| Formula | Symmetry | Theory | Result |
|---|---|---|---|
| MgHfN2 | No. 141 | r2SCAN+rVV10 | Λ50 at 300 K (phonon BTE, r2SCAN) 275.5 nm; Tr(κL)/3 of the isotopically pure material at 300 K (BTE, r2SCAN functional) 17.38 W/(m·K); four-phonon scattering fraction for heat-carrying modes at 300 K from the Boltzmann transport equation with r2SCAN 10.0 % |
| Gd6TeO12 | R-3 | DFT-r2SCAN | Λ50 at 300 K (phonon BTE, r2SCAN) 67.1 nm; four-phonon scattering fraction for heat-carrying modes at 300 K from the Boltzmann transport equation with r2SCAN 5.0 % |
| AgIn3As2Se2 | P-4m2 | DFT-r2SCAN | Λ50 at 300 K (phonon BTE, r2SCAN) 18.2 nm; four-phonon scattering fraction for heat-carrying modes at 300 K from the Boltzmann transport equation with r2SCAN 31.2 % |
| BaAl4O7 | No. 15 | DFT-r2SCAN | Λ50 at 300 K (phonon BTE, r2SCAN) 44.6 nm; Tr(κL)/3 of the isotopically pure material at 300 K (BTE, r2SCAN functional) 7.06 W/(m·K); four-phonon scattering fraction for heat-carrying modes at 300 K from the Boltzmann transport equation with r2SCAN 5.7 % |
| Ti4InAlN2 | Pmma | DFT-r2SCAN | Λ50 at 300 K (phonon BTE, r2SCAN) 36.7 nm; four-phonon scattering fraction for heat-carrying modes at 300 K from the Boltzmann transport equation with r2SCAN 3.3 % |
| SrGaN | P4/nmm | DFT-r2SCAN | Λ50 at 300 K (phonon BTE, r2SCAN) 3.5 nm; four-phonon scattering fraction for heat-carrying modes at 300 K from the Boltzmann transport equation with r2SCAN 25.9 % |
| GaGe2Sb | No. 122 | r2SCAN+rVV10 | Λ50 at 300 K (phonon BTE, r2SCAN) 230.8 nm; four-phonon scattering fraction for heat-carrying modes at 300 K from the Boltzmann transport equation with r2SCAN 9.0 % |
| Mg2ScCr3Se8 | R-3m | DFT-r2SCAN | Λ50 at 300 K (phonon BTE, r2SCAN) 142.5 nm; four-phonon scattering fraction for heat-carrying modes at 300 K from the Boltzmann transport equation with r2SCAN 5.9 % |